Formula  System  Theory  Remark  Result
Co–Rh pair (neutral atoms, isolated)  lowest electronic state found, relative to the separate atoms  scalar-relativistic CCSD(T)  not checked against measurements  energy relative to the separated atoms at R = 0.3 Å 7805.6 eV; energy relative to the separated atoms at R = 0.35 Å 5242.9 eV; energy relative to the separated atoms at R = 0.4 Å 3637.2 eV; energy relative to the separated atoms at R = 0.45 Å 2598.5 eV; energy relative to the separated atoms at R = 0.5 Å 1909.3 eV; energy relative to the separated atoms at R = 0.6 Å 1016.7 eV
Ca–Fe pair (neutral atoms, isolated)  lowest electronic state found, relative to the separate atoms  scalar-relativistic LDA  not checked against measurements  energy relative to the separated atoms at R = 1.8 Å -1.207 eV; energy relative to the separated atoms at R = 2 Å -1.628 eV; energy relative to the separated atoms at R = 2.2 Å -1.653 eV
Zr–Ru pair (neutral atoms, isolated)  lowest electronic state found, relative to the separate atoms  scalar-relativistic MP2  not checked against measurements; less sure, as one determinant describes the pair poorly  energy relative to the separated atoms at R = 0.45 Å 3556.5 eV; energy relative to the separated atoms at R = 0.8 Å 514.6 eV; energy relative to the separated atoms at R = 1.2 Å 58.47 eV; energy relative to the separated atoms at R = 1.3 Å 31.10 eV
Li–Bi pair (neutral atoms, isolated)  lowest electronic state found, relative to the separate atoms  scalar-relativistic r²SCAN  not checked against measurements  energy relative to the separated atoms at R = 0.125 Å 10164.4 eV; energy relative to the separated atoms at R = 0.15 Å 7210.3 eV; energy relative to the separated atoms at R = 0.2 Å 4024.4 eV; energy relative to the separated atoms at R = 0.25 Å 2505.6 eV; energy relative to the separated atoms at R = 0.3 Å 1666.6 eV; energy relative to the separated atoms at R = 0.35 Å 1148.6 eV
an isolated pair of neutral Cu and Rb atoms  lowest electronic state found, relative to the separate atoms  scalar-relativistic MP2  not checked against measurements  energy relative to the separated atoms at R = 1.4 Å 18.13 eV; energy relative to the separated atoms at R = 1.5 Å 11.45 eV; energy relative to the separated atoms at R = 1.6 Å 7.192 eV; energy relative to the separated atoms at R = 1.8 Å 2.712 eV; energy relative to the separated atoms at R = 2 Å 0.730 eV; energy relative to the separated atoms at R = 2.2 Å -0.296 eV
Y–Hg pair (neutral atoms, isolated)  lowest electronic state found, relative to the separate atoms  scalar-relativistic CCSD(T)  not checked against measurements  energy relative to the separated atoms at R = 3 Å -0.073 eV
an isolated pair of neutral K and Ca atoms  lowest electronic state found, relative to the separate atoms  scalar-relativistic r²SCAN  not checked against measurements  energy relative to the separated atoms at R = 0.2 Å 7441.4 eV; energy relative to the separated atoms at R = 0.25 Å 4801.6 eV; energy relative to the separated atoms at R = 0.3 Å 3190.4 eV; energy relative to the separated atoms at R = 0.35 Å 2187.9 eV; energy relative to the separated atoms at R = 0.4 Å 1559.0 eV; energy relative to the separated atoms at R = 0.45 Å 1146.1 eV
B–K pair (neutral atoms, isolated)  lowest electronic state found, relative to the separate atoms  scalar-relativistic r²SCAN  not checked against measurements  energy relative to the separated atoms at R = 0.3 Å 993.8 eV; energy relative to the separated atoms at R = 0.35 Å 690.2 eV; energy relative to the separated atoms at R = 0.4 Å 496.4 eV; energy relative to the separated atoms at R = 0.45 Å 369.9 eV; energy relative to the separated atoms at R = 0.5 Å 285.1 eV; energy relative to the separated atoms at R = 0.6 Å 180.6 eV
an isolated pair of neutral Ti and Cs atoms  lowest electronic state found, relative to the separate atoms  scalar-relativistic MP2  not checked against measurements  energy relative to the separated atoms at R = 1.5 Å 27.68 eV; energy relative to the separated atoms at R = 1.6 Å 19.27 eV; energy relative to the separated atoms at R = 1.8 Å 9.229 eV; energy relative to the separated atoms at R = 2 Å 4.370 eV; energy relative to the separated atoms at R = 2.2 Å 2.304 eV; energy relative to the separated atoms at R = 2.8 Å 0.241 eV
O–Xe pair (neutral atoms, isolated)  lowest electronic state found, relative to the separate atoms  scalar-relativistic PBE0  not checked against measurements  energy relative to the separated atoms at R = 0.2 Å 7902.7 eV; energy relative to the separated atoms at R = 0.25 Å 4871.7 eV; energy relative to the separated atoms at R = 0.3 Å 3216.3 eV; energy relative to the separated atoms at R = 0.35 Å 2242.0 eV; energy relative to the separated atoms at R = 0.4 Å 1611.9 eV; energy relative to the separated atoms at R = 0.45 Å 1173.1 eV
an isolated pair of neutral In and Sb atoms  lowest electronic state found, relative to the separate atoms  scalar-relativistic ωB97M-V  not checked against measurements  energy relative to the separated atoms at R = 1.4 Å 49.04 eV; energy relative to the separated atoms at R = 1.5 Å 32.03 eV; energy relative to the separated atoms at R = 1.6 Å 20.88 eV; energy relative to the separated atoms at R = 1.8 Å 8.498 eV; energy relative to the separated atoms at R = 2 Å 2.938 eV; energy relative to the separated atoms at R = 2.2 Å 0.379 eV
Al–K pair (neutral atoms, isolated)  lowest electronic state found, relative to the separate atoms  scalar-relativistic CCSD(T)  not checked against measurements  energy relative to the separated atoms at R = 2.6 Å 0.226 eV; energy relative to the separated atoms at R = 2.8 Å -0.163 eV